We ran r2SCAN on V impurity in IrO2 [P4_2/mnm, no. 136] (Δμ_i ≤ 0 and vacancy E_f ≥ 0 as the only bounds on the rich limits, no limits from other compounds) (remark: this method missed its lab check) and found that its Q (V_Ir mechanism, equilibrium, Ir-rich, from the most stable site) is 8.21 eV and its equilibrium activation energy for diffusion by the Ir vacancy mechanism, relative to its most stable site (O-rich limit) is 5.36 eV.